Calculated properties

[r2SCAN on r2SCAN+rVV10 geometries] F/AlN(0001) at θ = 0.75 F per surface Al, surface Al atom (bonded to 3 N; 1.8 Å below the adsorbate-free surface's top heavy atom; one of 2 alike) beside intact adsorbed aniline, adsorption density 1.00 nm⁻² (remark: the slab has an unscreened polarization field; a bond of the surface opens): ground-state QTAIM charge of Al = 2.37 e, Bader atomic charge q(Al) in the core-hole final state, hole charge counted = 2.45 e
[r2SCAN on HSE06 geometries] HfSiO4 (space group I41/amd), N on O's site next to N on O's site, charge -1, spin 1/2, about C1 symmetry, nucleus: N with 1 Si at 1.65 Å and 2 Hf at 2.03 to 2.19 Å, part of the defect, 2.74 Å from the atom with the most spin (remark: this charge is never the stable one; in a test radical the isotropic part was over 25% off the all-electron value): ¹⁴N Fermi contact hyperfine constant = 15.8 MHz, ¹⁴N anisotropic hyperfine constant b (A∥ = a + 2b) = 8.97 MHz
[RPBE//rev-vdW-DF2] splitting of adsorbed Rh(acac)(CO)2 into Rh(CH3C(O)CHC(CH2)O)(CO)2* and H* on Rh(111) with a preadsorbed Al density of 11.4 per nm², 1.57 nm² cell, acac: acetylacetonate (remark: the layer has a lower arrangement that the search missed; the surface itself rearranges; the search may have missed a lower arrangement of the layer; further bonds break past the saddle): apparent activation barrier, referenced to the gas-phase reactant = -1.00 eV
[transition-state theory on RPBE] a single Zn adatom on θ-TaN(0001), with a full layer of NH in the places of the next N (remark: the same calculation in r2SCAN+rVV10 missed its lab check on barriers; the program warned about an electronic state; an idealized termination; the prefactor is assumed, and may be tenfold off; only a scale, as the barrier is under 3 kT): per-path rate constant for hopping in the lowest-barrier direction at 25 °C = 6.2e+12 s⁻¹, per-path rate constant for hopping in the lowest-barrier direction at 100 °C = 7.8e+12 s⁻¹, per-path rate constant for hopping in the lowest-barrier direction at 250 °C = 1.1e+13 s⁻¹, per-path rate constant for hopping in the lowest-barrier direction at 400 °C = 1.4e+13 s⁻¹
[r2SCAN] Na-doped monoclinic Hf0.5Zr0.5O2 (P21/c) with Na on 6.25% of cation sites and charge-compensating vacancies on 4.69% of O sites, stress-free, Hf15Zr15Na2O61 SQS supercell, one configuration (remark: not checked against measurements): min(apc, bpc, cpc) = 5.145 Å, second-longest pseudocubic lattice parameter = 5.198 Å, longest pseudocubic lattice parameter = 5.325 Å
[RPBE] diffusion of the interstitial C along the coincidence interface of Si-terminated NiSi2(111) with Ta-terminated WC-type TaN(0001), 7:12 heterointerface supercell, azimuthal angle 10.9°, misfit strain of -1% and -1% accommodated in TaN (remark: the same calculation in r2SCAN missed its lab check; an idealized interface): migration barrier along [-101] = 1.24 eV, migration barrier along [1-21] = 1.24 eV, lowest activation energy for migration along the boundary minus that in the bulk = 0.79 eV, migration barrier in the easiest direction minus the bulk's, plus the segregation energy = -1.75 eV
[PW6B95-D3(BJ)//ωB97X-D3(BJ)] pre-reactive complex for the oxidative addition reaction RhCl(CO)2 + PH3 → RhH(PH2)Cl(CO)2 in the gas phase, total electron spin 0 (remark: not checked against measurements): relative enthalpy ΔH at 298 K (isolated reactants taken as zero) = -139.3 kJ/mol
[r2SCAN] amorphous In-Ga-Zn oxide (In:Ga:Zn = 2:1:2), 12 non-hydroxyl O atoms (those within 4 Å of the defect) at interstitial H (charge +1; as a hydroxyl; nearest metals Ga at 2.4 Å, Zn at 2.4 Å, Ga at 2.9 Å, Zn at 3.0 Å and In at 3.3 Å) (remark: not checked against measurements; a learned potential made the glass; without the cell's charged background, about 0.2 eV higher per unit of positive charge): mean O 1s ΔBE (initial state, same atoms, defective minus defect-free) = 0.07 eV